According to r2SCAN+rVV10, C6H4O2NCl (P-1) has an electron density-of-states effective mass of 4.1 m_0, a 300 K effective density of conduction-band states NC of 2.1e+20 per cm³, a CB1–CB2 separation of 0.28 eV, a mh* of 10 m_0, a mh* (DOS) of 11 m_0 and a Nv at 300 K of 9.1e+20 per cm³.